First-principles data

* WSSe, two-dimensional crystal: CHGNet 0.3.0 (machine-learned potential) average two-dimensional elastic modulus E2D 64.40 N/m
* TiSeTe, two-dimensional crystal: DFT-PBE average two-dimensional elastic modulus E2D 51.00 N/m
* SnSe, two-dimensional crystal: DFT-PBEsol average two-dimensional elastic modulus E2D 53.34 N/m
* Ga2SeS, two-dimensional crystal: PBE+D3(BJ) average two-dimensional elastic modulus E2D 69.72 N/m
* CdSnCl6, two-dimensional crystal: DFT-PBE average two-dimensional elastic modulus E2D 14.19 N/m
* GeSb2Te4, sheet: SevenNet-l3i5 (machine-learned potential) average two-dimensional elastic modulus E2D 52.20 N/m
* Bi, two-dimensional crystal: DFT-r2SCAN average two-dimensional elastic modulus E2D 26.98 N/m
* InSe, sheet: DFT-PBEsol average two-dimensional elastic modulus E2D 50.75 N/m
* W2SSe3, two-dimensional crystal: DFT-r2SCAN average two-dimensional elastic modulus E2D 129.4 N/m
* In2SeS, two-dimensional crystal: PET-OMAD-S (machine-learned potential) average two-dimensional elastic modulus E2D 47.91 N/m
* BAs, two-dimensional crystal: DFT-PBEsol average two-dimensional elastic modulus E2D 118.5 N/m
* WS2, two-dimensional crystal: rev-vdW-DF2 average two-dimensional elastic modulus E2D 145.5 N/m